Formula & Case & Method & Remark & Result \\
\hline
one In solute atom at a top-plane substitutional site of the Mo(321) stepped surface & - & BEEF-vdW on rescaled rev-vdW-DF2 geometries & the same calculation in rev-vdW-DF2 missed its lab check on pure metals & formation energy of substitutional In at the Mo site relative to InH$_3$(g) − 3/2 H$_2$(g) and Mo(s) -3.32 eV; segregation energy relative to the equivalent site 4.0 Å below the surface (negative if this site is favored) -2.40 eV \\
Mo_Ta in a-Ta$_{75}$Si$_{25}$ & average over sites & r²SCAN & not checked against measurements; a learned potential made the glass & ΔE$_{sub}$, reference: bulk Mo, bulk Ta -0.12 eV \\
Al in place of one Ni atom in the top plane of the ferromagnetic Ni(100) surface & - & r²SCAN+rVV10 on rescaled rev-vdW-DF2 geometries & the same calculation in rev-vdW-DF2 missed its lab check on pure metals & E$_{sub}$ (Al from Al(s), Ni to FM Ni(s)) -1.73 eV; segregation energy relative to the equivalent site 5.2 Å below the surface (negative if this site is favored) -0.25 eV \\
O-doped Ru(10$\bar{1}$0) (one substitutional dopant, site 3.0 Å below the surface) & O moves off-site on relaxation & r²SCAN+rVV10 on rescaled rev-vdW-DF2 geometries & the same calculation in rev-vdW-DF2 missed its lab check on pure metals & reaction energy for substituting O for Ru, consuming H$_2$O(g) and releasing H$_2$(g) and Ru(s) 3.76 eV; segregation energy relative to the equivalent site 4.6 Å below the surface (negative if this site is favored) -0.04 eV \\
Ru_Ta in a-Ta$_{39}$Al$_{14}$N$_{47}$ & average over sites & RPBE on r²SCAN geometries & not checked against measurements; a learned potential made the glass & ΔE$_{sub}$, reference: bulk Ru, bulk Ta 1.76 eV \\
I in place of one Si atom in the top plane of the Ru/Si-terminated CsCl-type RuSi(110) surface & I moves off-site on relaxation & BEEF-vdW on rescaled rev-vdW-DF2 geometries & the same calculation in rev-vdW-DF2 missed its lab check on pure metals & energy to replace one silicon atom with iodine, referred to gaseous HI less half a molecule of H$_2$ and to solid silicon -0.02 eV; segregation energy relative to the equivalent site 4.2 Å below the surface (negative if this site is favored) -5.31 eV \\
Rh in place of one Mo atom 3.1 Å below the Si-terminated tetragonal MoSi2(112) surface & - & RPBE on rescaled rev-vdW-DF2 geometries & the same calculation in rev-vdW-DF2 missed its lab check on pure metals & substitutional formation energy E$_{form}$ (Rh supplied by solid rhodium, Mo removed to solid molybdenum) 0.17 eV; segregation energy relative to the equivalent site 5.0 Å below the surface (negative if this site is favored) -0.28 eV \\
Al in place of one Rh atom 5.2 Å below the Rh(110) surface & - & r²SCAN+rVV10 on rescaled rev-vdW-DF2 geometries & the same calculation in rev-vdW-DF2 missed its lab check on pure metals; run without spin, though it may be magnetic & substitutional formation energy E$_{form}$ (Al supplied by solid aluminum, Rh removed to solid rhodium) -2.00 eV \\